DFT results

According to r2SCAN+rVV10, tetragonal (P42/nmc) ZrO$_2$:Gd with Gd at a cation-site fraction of 6.25% and compensating V_O at an O-site fraction of 1.56% (0% biaxial strain relative to the polar phase's (111) plane, lowest-energy orientation for this phase, one Zr$_{30}$Gd$_2$O$_{63}$ SQS cell) (remark: this method missed its lab check) has an energy difference from the polar Pca2_1 film, E − E$_{film}$(Pca2_1) of -0.4 meV per formula unit.

At the HSE06 on r2SCAN+rVV10 geometries level, Hf$_{0.5}$Zr$_{0.5}$O$_2$ in the monoclinic P21/c phase (-1% biaxial strain relative to the polar phase's (111) plane, lowest-energy orientation for this phase, one Hf$_{16}$Zr$_{16}$O$_{64}$ SQS cell) (remark: not checked against measurements; the monoclinic phase is strongly distorted) shows an energy difference from the polar Pca2_1 film, E − E$_{film}$(Pca2_1) of -1.8 meV per formula unit.

At the DFT (LDA) level, P21/c Hf$_{0.5}$Zr$_{0.5}$O$_2$ with 6.25% of the cations replaced by Gd, charge-balanced by O vacancies at 1.56% site concentration (+3% biaxial strain relative to the polar phase's (111) plane, lowest-energy orientation for this phase, one Hf$_{15}$Zr$_{15}$Gd$_2$O$_{63}$ SQS cell) (remark: not checked against measurements) shows an energy difference from the polar Pca2_1 film, E − E$_{film}$(Pca2_1) of -36.5 meV per formula unit.

According to DFT (r2SCAN), Si:HfO$_2$ in the non-polar Pbcn phase, 6.25% Si on cation sites (+1% biaxial strain relative to the polar phase's (111) plane, lowest-energy orientation for this phase, one Hf$_{30}$Si$_2$O$_{64}$ SQS cell) (remark: not checked against measurements) has an energy difference from the polar Pca2_1 film, E − E$_{film}$(Pca2_1) of -0.1 meV per formula unit.

At the DFT (r2SCAN) level, tetragonal (P42/nmc) Hf$_{0.5}$Zr$_{0.5}$O$_2$:Mg with Mg at a cation-site fraction of 3.12% and compensating V_O at an O-site fraction of 1.56% (-1% biaxial strain relative to the polar phase's (001) plane, lowest-energy orientation for this phase, one Zr$_{16}$Hf$_{15}$MgO$_{63}$ SQS cell) (remark: the same calculation in r2SCAN+rVV10 missed its lab check) shows an energy difference from the polar Pca2_1 film, E − E$_{film}$(Pca2_1) of 42.4 meV per formula unit.

According to r2SCAN+rVV10, calcium-doped ZrO$_2$ in the polar Pca2_1 phase, Ca on 3.12% of cation sites with compensating V_O on 1.56% of O sites (+2% biaxial strain relative to the polar phase's (001) plane, lowest-energy orientation for this phase, one Zr$_{31}$CaO$_{63}$ SQS cell) (remark: not checked against measurements) has an energy difference from the polar Pca2_1 film, E − E$_{film}$(Pca2_1) of -14.4 meV per formula unit.

According to HSE06 on r2SCAN+rVV10 geometries, antipolar orthorhombic (Pbca) ZrO2 with Ba on 3.12% of the cation sites and compensating vacancies on 1.56% of the O sites (clamped to the polar phase's (001) plane at +1% biaxial strain, in its own lowest orientation, one quasi-random Zr31BaO63 cell) (remark: not checked against measurements) has an energy difference from the polar Pca2_1 film, E − E$_{film}$(Pca2_1) of -12.3 meV per formula unit.

According to DFT-PBEsol, Ce:HfO$_2$ in the non-polar Pbcn phase, 6.25% Ce on cation sites (0% biaxial strain relative to the polar phase's (001) plane, lowest-energy orientation for this phase, one Hf$_{30}$Ce$_2$O$_{64}$ SQS cell) (remark: not checked against measurements) has an energy difference from the polar Pca2_1 film, E − E$_{film}$(Pca2_1) of 77.2 meV per formula unit.

At the DFT-PBEsol level, lanthanum-doped Hf$_{0.5}$Zr$_{0.5}$O$_2$ in the polar Pca2_1 phase, La on 6.25% of cation sites with compensating V_O on 1.56% of O sites (+2% biaxial strain relative to the polar phase's (001) plane, lowest-energy orientation for this phase, one Hf$_{15}$Zr$_{15}$La$_2$O$_{63}$ SQS cell) (remark: not checked against measurements) shows an energy difference from the polar Pca2_1 film, E − E$_{film}$(Pca2_1) of -13.7 meV per formula unit.

At the r2SCAN+rVV10 level, tetragonal (P42/nmc) HfO2 with Mg on 3.12% of the cation sites and compensating vacancies on 1.56% of the O sites (clamped to the polar phase's (111) plane at +1% biaxial strain, in its own lowest orientation, one quasi-random Hf31MgO63 cell) (remark: this method missed its lab check; the tetragonal cell is distorted, and is tetragonal only on average) shows an energy difference from the polar Pca2_1 film, E − E$_{film}$(Pca2_1) of 48.6 meV per formula unit.

According to DFT-PBEsol, Si-doped monoclinic Hf$_{0.5}$Zr$_{0.5}$O$_2$ (P21/c) with 6.25% of cation sites substituted (-1% biaxial strain relative to the polar phase's (111) plane, lowest-energy orientation for this phase, one Hf$_{15}$Zr$_{15}$Si$_2$O$_{64}$ SQS cell) (remark: not checked against measurements; the monoclinic phase is strongly distorted) has an energy difference from the polar Pca2_1 film, E − E$_{film}$(Pca2_1) of -8.8 meV per formula unit.

At the DFT (r2SCAN) level, antipolar orthorhombic (Pbca) ZrO2 with Ce on 6.25% of the cation sites (clamped to the polar phase's (111) plane at +3% biaxial strain, in its own lowest orientation, one quasi-random Zr30Ce2O64 cell) (remark: not checked against measurements) shows an energy difference from the polar Pca2_1 film, E − E$_{film}$(Pca2_1) of 10.9 meV per formula unit.

According to HSE06 on r2SCAN+rVV10 geometries, scandium-doped ZrO$_2$, antipolar orthorhombic phase (Pbca), 6.25% of cation sites doped, 1.56% of oxygen sites vacant as compensation (-3% biaxial strain relative to the polar phase's (001) plane, lowest-energy orientation for this phase, one Zr$_{30}$Sc$_2$O$_{63}$ SQS cell) (remark: not checked against measurements) has an energy difference from the polar Pca2_1 film, E − E$_{film}$(Pca2_1) of -71.5 meV per formula unit.

At the DFT (LDA) level, monoclinic (P21/c) Hf0.5Zr0.5O2 with Al on 6.25% of the cation sites and compensating vacancies on 1.56% of the O sites (clamped to the polar phase's (001) plane at -1% biaxial strain, in its own lowest orientation, one quasi-random Hf15Zr15Al2O63 cell) (remark: not checked against measurements) shows an energy difference from the polar Pca2_1 film, E − E$_{film}$(Pca2_1) of -26.8 meV per formula unit.

At the DFT-PBEsol level, antipolar orthorhombic (Pbca) HfO2 with Ti on 6.25% of the cation sites (clamped to the polar phase's (111) plane at +1% biaxial strain, in its own lowest orientation, one quasi-random Hf30Ti2O64 cell) (remark: not checked against measurements) shows an energy difference from the polar Pca2_1 film, E − E$_{film}$(Pca2_1) of -7.1 meV per formula unit.

At the DFT (LDA) level, monoclinic (P21/c) Hf0.5Zr0.5O2 with Ca on 3.12% of the cation sites and compensating vacancies on 1.56% of the O sites (clamped to the polar phase's (001) plane at +1% biaxial strain, in its own lowest orientation, one quasi-random Zr16Hf15CaO63 cell) (remark: not checked against measurements) shows an energy difference from the polar Pca2_1 film, E − E$_{film}$(Pca2_1) of -37.9 meV per formula unit.

At the HSE06 on r2SCAN+rVV10 geometries level, HfO$_2$ in the monoclinic P21/c structure with 3.12% O-site vacancies, uncompensated (Hf$_{32}$O$_{62}$ supercell in its lowest-energy orientation, clamped to the 0% biaxially strained (001) plane of the polar phase) (remark: not checked against measurements) shows an energy difference from the polar Pca2_1 film, E − E$_{film}$(Pca2_1) of -49.7 meV per formula unit.

At the RPA@r2SCAN on r2SCAN+rVV10 geometries level, polar orthorhombic (Pca21) ZrO2 (clamped to the polar phase's (001) plane at 0% biaxial strain, in its own lowest orientation) (remark: not checked against measurements) shows an energy difference from the polar Pca2_1 film, E − E$_{film}$(Pca2_1) of 0.0 meV per formula unit.

At the DFT (LDA) level, barium-doped HfO$_2$, antipolar orthorhombic phase (Pbca), 3.12% of cation sites doped, 1.56% of oxygen sites vacant as compensation (+1% biaxial strain relative to the polar phase's (111) plane, lowest-energy orientation for this phase, one Hf$_{31}$BaO$_{63}$ SQS cell) (remark: not checked against measurements) shows an energy difference from the polar Pca2_1 film, E − E$_{film}$(Pca2_1) of -11.7 meV per formula unit.

According to DFT (r2SCAN), aluminum-doped HfO$_2$, antipolar orthorhombic phase (Pbca), 6.25% of cation sites doped, 1.56% of oxygen sites vacant as compensation (-2% biaxial strain relative to the polar phase's (111) plane, lowest-energy orientation for this phase, one Hf$_{30}$Al$_2$O$_{63}$ SQS cell) (remark: not checked against measurements; the polar phase is strongly distorted) has an energy difference from the polar Pca2_1 film, E − E$_{film}$(Pca2_1) of 4.4 meV per formula unit.

At the DFT-PBEsol level, antipolar orthorhombic Pbca ZrO$_2$ with a silicon cation fraction of 6.25% (+1% biaxial strain relative to the polar phase's (111) plane, lowest-energy orientation for this phase, one Zr$_{30}$Si$_2$O$_{64}$ SQS cell) (remark: not checked against measurements; the polar phase is strongly distorted) shows an energy difference from the polar Pca2_1 film, E − E$_{film}$(Pca2_1) of 38.6 meV per formula unit.

According to r2SCAN+rVV10, strontium-doped HfO$_2$, antipolar orthorhombic phase (Pbca), 3.12% of cation sites doped, 1.56% of oxygen sites vacant as compensation (-3% biaxial strain relative to the polar phase's (001) plane, lowest-energy orientation for this phase, one Hf$_{31}$SrO$_{63}$ SQS cell) (remark: not checked against measurements) has an energy difference from the polar Pca2_1 film, E − E$_{film}$(Pca2_1) of -93.3 meV per formula unit.

According to DFT (r2SCAN), antipolar o-ZrO$_2$ (Pbca) with 6.25% of cation sites occupied by Y and 6.25% by Ta (-2% biaxial strain relative to the polar phase's (001) plane, lowest-energy orientation for this phase, one Zr$_{28}$Y$_2$Ta$_2$O$_{64}$ SQS cell) (remark: not checked against measurements) has an energy difference from the polar Pca2_1 film, E − E$_{film}$(Pca2_1) of -37.5 meV per formula unit.

At the DFT (LDA) level, t-phase ZrO$_2$ (space group P42/nmc) with 6.25 cation% Ti (+1% biaxial strain relative to the polar phase's (111) plane, lowest-energy orientation for this phase, one Zr$_{30}$Ti$_2$O$_{64}$ SQS cell) (remark: the same calculation in r2SCAN+rVV10 missed its lab check) shows an energy difference from the polar Pca2_1 film, E − E$_{film}$(Pca2_1) of 8.6 meV per formula unit.

According to r2SCAN+rVV10, Ce-doped monoclinic Hf$_{0.5}$Zr$_{0.5}$O$_2$ (P21/c) with 6.25% of cation sites substituted (0% biaxial strain relative to the polar phase's (001) plane, lowest-energy orientation for this phase, one Hf$_{15}$Zr$_{15}$Ce$_2$O$_{64}$ SQS cell) (remark: not checked against measurements) has an energy difference from the polar Pca2_1 film, E − E$_{film}$(Pca2_1) of -19.1 meV per formula unit.

At the HSE06 on r2SCAN+rVV10 geometries level, HfO$_2$ with the antipolar Pbca structure (in-plane lattice fixed to the polar phase's (011) plane at +1% biaxial strain, most stable orientation of this phase) (remark: not checked against measurements) shows an energy difference from the polar Pca2_1 film, E − E$_{film}$(Pca2_1) of -8.2 meV per formula unit.

At the DFT (r2SCAN) level, P21/c ZrO$_2$ with 6.25% of the cations replaced by Al, charge-balanced by O vacancies at 1.56% site concentration (+1% biaxial strain relative to the polar phase's (001) plane, lowest-energy orientation for this phase, one Zr$_{30}$Al$_2$O$_{63}$ SQS cell) (remark: not checked against measurements) shows an energy difference from the polar Pca2_1 film, E − E$_{film}$(Pca2_1) of -44.8 meV per formula unit.

At the DFT (r2SCAN) level, polar orthorhombic (Pca21) ZrO2 with Ge on 6.25% of the cation sites (clamped to the polar phase's (111) plane at -1% biaxial strain, in its own lowest orientation, one quasi-random Zr30Ge2O64 cell) (remark: not checked against measurements) shows an energy difference from the polar Pca2_1 film, E − E$_{film}$(Pca2_1) of -0.1 meV per formula unit.

According to DFT (r2SCAN), calcium-doped HfO$_2$, antipolar orthorhombic phase (Pbca), 3.12% of cation sites doped, 1.56% of oxygen sites vacant as compensation (+3% biaxial strain relative to the polar phase's (111) plane, lowest-energy orientation for this phase, one Hf$_{31}$CaO$_{63}$ SQS cell) (remark: not checked against measurements) has an energy difference from the polar Pca2_1 film, E − E$_{film}$(Pca2_1) of 3.0 meV per formula unit.

According to HSE06 on r2SCAN+rVV10 geometries, P21/c ZrO$_2$ with 6.25% of the cations replaced by Y, charge-balanced by O vacancies at 1.56% site concentration (+3% biaxial strain relative to the polar phase's (001) plane, lowest-energy orientation for this phase, one Zr$_{30}$Y$_2$O$_{63}$ SQS cell) (remark: not checked against measurements) has an energy difference from the polar Pca2_1 film, E − E$_{film}$(Pca2_1) of -119.1 meV per formula unit.

According to DFT (LDA), monoclinic (P21/c) ZrO2 with Sr on 3.12% of the cation sites and compensating vacancies on 1.56% of the O sites (clamped to the polar phase's (001) plane at -1% biaxial strain, in its own lowest orientation, one quasi-random Zr31SrO63 cell) (remark: not checked against measurements) has an energy difference from the polar Pca2_1 film, E − E$_{film}$(Pca2_1) of -17.1 meV per formula unit.

According to DFT (r2SCAN), antipolar orthorhombic Pbca Hf$_{0.5}$Zr$_{0.5}$O$_2$ with a germanium cation fraction of 6.25% (+1% biaxial strain relative to the polar phase's (001) plane, lowest-energy orientation for this phase, one Hf$_{15}$Zr$_{15}$Ge$_2$O$_{64}$ SQS cell) (remark: not checked against measurements) has an energy difference from the polar Pca2_1 film, E − E$_{film}$(Pca2_1) of 34.7 meV per formula unit.